Relaxed structures from a DFT study of BN (P63/mmc); layered hexagonal structure, in tension along [10-10]

They can include metastable forms, forms that only their symmetry keeps from distorting, and reference structures, such as a clean host or a free molecule. Many lattices were held, and may come from another functional.

The crystal (BN), relaxed in r2SCAN+rVV10 with its tensile strain held at 1% and its other strains free:
{"group": "Cmcm", "cell": {"a": 2.494, "b": 4.372, "c": 6.525}, "sites": [["B", "4c", 0, 0.1685, 0.25], ["N", "4c", 0, 0.1642, 0.75]]}

The crystal (BN), relaxed in r2SCAN+rVV10 with its tensile strain held at 2.5% and its other strains free:
{"group": "Cmcm", "cell": {"a": 2.486, "b": 4.437, "c": 6.522}, "sites": [["B", "4c", 0, 0.1716, 0.25], ["N", "4c", 0, 0.16, 0.75]]}

The crystal (BN), relaxed in r2SCAN+rVV10 with its tensile strain held at 5% and its other strains free:
{"group": "Cmcm", "cell": {"a": 2.477, "b": 4.545, "c": 6.513}, "sites": [["B", "4c", 0, 0.1743, 0.25], ["N", "4c", 0, 0.1568, 0.75]]}

The crystal (BN), relaxed in r2SCAN+rVV10 with its tensile strain held at 7.5% and its other strains free:
{"group": "Cmcm", "cell": {"a": 2.47, "b": 4.653, "c": 6.496}, "sites": [["B", "4c", 0, 0.1782, 0.25], ["N", "4c", 0, 0.153, 0.75]]}

The crystal (BN), relaxed in r2SCAN+rVV10 with its tensile strain held at 10% and its other strains free:
{"group": "Cmcm", "cell": {"a": 2.464, "b": 4.761, "c": 6.485}, "sites": [["B", "4c", 0, 0.1818, 0.75], ["N", "4c", 0, 0.1508, 0.25]]}

The crystal (BN), relaxed in r2SCAN+rVV10 with its tensile strain held at 12.5% and its other strains free:
{"group": "Cmcm", "cell": {"a": 2.46, "b": 4.87, "c": 6.431}, "sites": [["B", "4c", 0, 0.1892, 0.25], ["N", "4c", 0, 0.146, 0.75]]}

The crystal (BN), relaxed in r2SCAN+rVV10 with its tensile strain held at 15% and its other strains free:
{"group": "Cmcm", "cell": {"a": 2.457, "b": 4.978, "c": 6.384}, "sites": [["B", "4c", 0, 0.1952, 0.25], ["N", "4c", 0, 0.1439, 0.75]]}

The crystal (BN), relaxed in r2SCAN+rVV10 with its tensile strain held at 20% and its other strains free:
{"group": "Cmcm", "cell": {"a": 2.458, "b": 5.194, "c": 6.381}, "sites": [["B", "4c", 0, 0.2059, 0.25], ["N", "4c", 0, 0.1465, 0.75]]}

The crystal (BN), relaxed in r2SCAN+rVV10 with its tensile strain held at 22.5% and its other strains free:
{"group": "Cmcm", "cell": {"a": 2.466, "b": 5.303, "c": 6.332}, "sites": [["B", "4c", 0, 0.2118, 0.25], ["N", "4c", 0, 0.1501, 0.75]]}

The crystal (BN), relaxed in r2SCAN+rVV10 with its tensile strain held at 17.5% and its other strains free:
{"group": "Cmcm", "cell": {"a": 2.457, "b": 5.086, "c": 6.403}, "sites": [["B", "4c", 0, 0.1997, 0.25], ["N", "4c", 0, 0.1455, 0.75]]}

The crystal (BN), relaxed in rev-vdW-DF2 with its tensile strain held at 1% and its other strains free:
{"group": "Cmcm", "cell": {"a": 2.505, "b": 4.392, "c": 6.54}, "sites": [["B", "4c", 0, 0.1688, 0.75], ["N", "4c", 0, 0.1638, 0.25]]}

The crystal (BN), relaxed in rev-vdW-DF2 with its tensile strain held at 2.5% and its other strains free:
{"group": "Cmcm", "cell": {"a": 2.498, "b": 4.458, "c": 6.54}, "sites": [["B", "4c", 0, 0.1717, 0.25], ["N", "4c", 0, 0.1599, 0.75]]}

The crystal (BN), relaxed in rev-vdW-DF2 with its tensile strain held at 5% and its other strains free:
{"group": "Cmcm", "cell": {"a": 2.489, "b": 4.566, "c": 6.536}, "sites": [["B", "4c", 0, 0.1755, 0.75], ["N", "4c", 0, 0.1554, 0.25]]}

The crystal (BN), relaxed in rev-vdW-DF2 with its tensile strain held at 7.5% and its other strains free:
{"group": "Cmcm", "cell": {"a": 2.48, "b": 4.675, "c": 6.514}, "sites": [["B", "4c", 0, 0.1792, 0.75], ["N", "4c", 0, 0.1518, 0.25]]}

The crystal (BN), relaxed in rev-vdW-DF2 with its tensile strain held at 10% and its other strains free:
{"group": "Cmcm", "cell": {"a": 2.474, "b": 4.784, "c": 6.475}, "sites": [["B", "4c", 0, 0.1834, 0.75], ["N", "4c", 0, 0.1489, 0.25]]}

The crystal (BN), relaxed in rev-vdW-DF2 with its tensile strain held at 12.5% and its other strains free:
{"group": "Cmcm", "cell": {"a": 2.468, "b": 4.892, "c": 6.476}, "sites": [["B", "4c", 0, 0.1852, 0.75], ["N", "4c", 0, 0.1494, 0.25]]}

The crystal (BN), relaxed in rev-vdW-DF2 with its tensile strain held at 15% and its other strains free, with forces of up to 0.11 eV/Å left:
{"group": "Cmcm", "cell": {"a": 2.466, "b": 5.001, "c": 6.422}, "sites": [["B", "4c", 0, 0.1914, 0.75], ["N", "4c", 0, 0.1462, 0.25]]}

The crystal (BN), relaxed in rev-vdW-DF2 with its tensile strain held at 13.75% and its other strains free:
{"group": "Cmcm", "cell": {"a": 2.468, "b": 4.947, "c": 6.441}, "sites": [["B", "4c", 0, 0.1909, 0.75], ["N", "4c", 0, 0.1456, 0.25]]}

The crystal (BN), relaxed in rev-vdW-DF2 with its tensile strain held at 20% and its other strains free:
{"group": "Cmcm", "cell": {"a": 2.471, "b": 5.219, "c": 6.339}, "sites": [["B", "4c", 0, 0.204, 0.75], ["N", "4c", 0, 0.1477, 0.25]]}

The crystal (BN), relaxed in rev-vdW-DF2 with its tensile strain held at 17.5% and its other strains free:
{"group": "Cmcm", "cell": {"a": 2.467, "b": 5.11, "c": 6.386}, "sites": [["B", "4c", 0, 0.1978, 0.75], ["N", "4c", 0, 0.1466, 0.25]]}

The crystal (BN), relaxed in rev-vdW-DF2 with its tensile strain held at 22.5% and its other strains free:
{"group": "Cmcm", "cell": {"a": 2.476, "b": 5.327, "c": 6.332}, "sites": [["B", "4c", 0, 0.2108, 0.75], ["N", "4c", 0, 0.1488, 0.25]]}

The crystal (BN), relaxed in optB88-vdW with its tensile strain held at 1% and its other strains free:
{"group": "Cmcm", "cell": {"a": 2.506, "b": 4.393, "c": 6.588}, "sites": [["B", "4c", 0, 0.1686, 0.25], ["N", "4c", 0, 0.1641, 0.75]]}

The crystal (BN), relaxed in optB88-vdW with its tensile strain held at 2.5% and its other strains free:
{"group": "Cmcm", "cell": {"a": 2.499, "b": 4.458, "c": 6.584}, "sites": [["B", "4c", 0, 0.1718, 0.25], ["N", "4c", 0, 0.16, 0.75]]}

The crystal (BN), relaxed in optB88-vdW with its tensile strain held at 5% and its other strains free:
{"group": "Cmcm", "cell": {"a": 2.49, "b": 4.567, "c": 6.573}, "sites": [["B", "4c", 0, 0.1777, 0.75], ["N", "4c", 0, 0.1533, 0.25]]}

The crystal (BN), relaxed in optB88-vdW with its tensile strain held at 7.5% and its other strains free:
{"group": "Cmcm", "cell": {"a": 2.481, "b": 4.676, "c": 6.57}, "sites": [["B", "4c", 0, 0.1841, 0.25], ["N", "4c", 0, 0.1471, 0.75]]}

The crystal (BN), relaxed in optB88-vdW with its tensile strain held at 10% and its other strains free:
{"group": "Cmcm", "cell": {"a": 2.474, "b": 4.784, "c": 6.543}, "sites": [["B", "4c", 0, 0.1837, 0.25], ["N", "4c", 0, 0.1483, 0.75]]}

The crystal (BN), relaxed in optB88-vdW with its tensile strain held at 12.5% and its other strains free:
{"group": "Cmcm", "cell": {"a": 2.472, "b": 4.893, "c": 6.514}, "sites": [["B", "4c", 0, 0.1875, 0.25], ["N", "4c", 0, 0.148, 0.75]]}

The crystal (BN), relaxed in optB88-vdW with its tensile strain held at 15% and its other strains free:
{"group": "Cmcm", "cell": {"a": 2.469, "b": 5.002, "c": 6.501}, "sites": [["B", "4c", 0, 0.1883, 0.25], ["N", "4c", 0, 0.1513, 0.75]]}

The crystal (BN), relaxed in optB88-vdW with its tensile strain held at 20% and its other strains free:
{"group": "Cmcm", "cell": {"a": 2.471, "b": 5.219, "c": 6.418}, "sites": [["B", "4c", 0, 0.2055, 0.25], ["N", "4c", 0, 0.147, 0.75]]}

The crystal (BN), relaxed in optB88-vdW with its tensile strain held at 17.5% and its other strains free:
{"group": "Cmcm", "cell": {"a": 2.468, "b": 5.111, "c": 6.47}, "sites": [["B", "4c", 0, 0.3013, 0.75], ["N", "4c", 0, 0.3534, 0.25]]}

The crystal (BN), relaxed in optB88-vdW with its tensile strain held at 22.5% and its other strains free:
{"group": "Cmcm", "cell": {"a": 2.477, "b": 5.328, "c": 6.432}, "sites": [["B", "4c", 0, 0.2115, 0.25], ["N", "4c", 0, 0.1503, 0.75]]}
